PBEsol predicts that SnGeTe2 [Cm, monoclinic] ((001)-plane biaxial strain: +2.25%, cell clamped out of plane) has a calculated min. direct gap of 0.297 eV. PBE+U gives Cr2Bi2SrO7 [C2, monoclinic] a cell volume per atom of 15.5 A^3/atom. LDA gives VTaF [Cm, monoclinic] a shortest V–X distance (X in the first shell) of 2.031 Å and a longest V–neighbour distance in the first coordination sphere of 2.169 Å. r2SCAN gives ZrHfSrBaO6 [Pmmm, orthorhombic] (under uniaxial strain of +0.5% in the [001] direction) a cell volume per atom of 14.5 A^3/atom. PBEsol gives NbTa2C3 [P-62c, hexagonal] a density of states within about 0.4 eV of the Fermi energy of 0.564 states/eV per atom. PET-OMat-S (machine-learned potential) predicts that SnFe4Ti2C [P4/mmm, tetragonal] ((100)-plane biaxial strain: -3.6%, cell clamped out of plane) has a total energy per atom referenced to zero strain of 48.37 meV atom⁻¹ and a mean in-plane stress σ_∥ (positive = tensile) of -20.02 GPa. PBE gives Zr2CeCaO7 [Imma, orthorhombic] ((100) plane strained biaxially by +1.5%) a longest Ce–neighbour distance in the first coordination sphere of 2.611 Å and an out-of-plane strain normal to (100) of -0.931 %. rVV10 gives Ni6BSn2 [P-62m, hexagonal] a density of states at the Fermi energy of 0.490 states/eV per atom. TPSS predicts that VZr4N5 [R-3m, rhombohedral] has a density of states within about 0.2 eV of the Fermi energy of 0.449 states/eV per atom. PBEsol predicts that PbCuPd2 [P-6m2, hexagonal] (P = 4 GPa) has a cell volume per atom of 16.5 A^3/atom. PW91 gives Al4AgRhRu2 [R-3m, rhombohedral] a calculated E_gap of 0.00 eV. LDA gives WMo3S8 [Pmm2] (remark: doubtful: it includes the strain energy of another functional's geometry) a ΔH_f of -1.14 eV per atom. PET-OMat-S (machine-learned potential) gives Li2SrSi2 [I4/mmm, tetragonal] a ΔH_f of -0.31 eV per atom. LDA (VWN) predicts that W3GeSi5 [Cm] has a density of states within about 0.2 eV of the Fermi energy of 0.104 states/eV per atom. PBE+SOC gives an ultrathin sheet of Zr2Se3S3 (remark: doubtful) an ionisation energy of 5.71 eV. HSEsol predicts that ZnSn2O3 [P4/nmm, tetragonal] (P = 2 GPa) (remark: doubtful: the step to a band edge, which was taken from another method's bands, may not hold here) has a calculated E_gap of 0.00 eV.